DFT results

Crystal	Symmetry	Functional	Result
AuAlTe2	P42/m	r2SCAN+rVV10	bulk modulus 15 GPa
Ca₂Ag₃F₇	Cmc2₁	r2SCAN meta-GGA	distance to the next valence band 0.00 eV
Ba2Mg15In2	R-3m	r2SCAN meta-GGA	quadrupole coupling size (In) 46.2 MHz; highest NQR line (In) 7.70 MHz
MnN₂F₄	C2/m	r2SCAN+U+rVV10	mean electron mass 16.00 m_e
Cr₃PtB₃	Cmcm	r2SCAN meta-GGA	energy of formation -0.29 eV/atom
Tl₂NiNp₃O₁₂	C2/m	r2SCAN meta-GGA	net moment 0.17 μB/atom
Ca₇Cu₁₇O₂₄	Pm	r2SCAN meta-GGA	electron density of states mass 1.8 m_e; effective density of conduction states at 300 K 6e+19 per cm³; distance to the next conduction band of its spin 0.17 eV; distance to the conduction bottom of the other spin 0.21 eV; hole mass 1.2 m_e; hole density of states mass 3.4 m_e
SrYAl₆	Pmm2	r2SCAN meta-GGA	bulk modulus 60 GPa
Ba3Au2Zn2	Immm	r2SCAN meta-GGA	bulk modulus 30 GPa
La₂NiCu₃Ge₄	P-4m2	r2SCAN meta-GGA	electrons per atom (filled shells, La 5d) 2.3; band centre from the Fermi level (filled shells, La 5d) -2.70 eV; electrons per atom (filled shells, La 4f) 0.2; band centre from the Fermi level (filled shells, La 4f) -1.89 eV; electrons per atom (filled shells, Ni 3d) 8.9; band centre from the Fermi level (filled shells, Ni 3d) -1.72 eV
TlMgNpCl6	P-31c	HSE06 hybrid DFT	calculated band gap 3.84 eV
CsCu2Sc3Te6	C2/m	r2SCAN+rVV10 shifted to the HSE06 gap	refractive index at 589 nm (along b) 3.47; refractive index at 589 nm (at 6° from c) 3.75; refractive index at 589 nm (nearly perpendicular to the bc plane) 4.23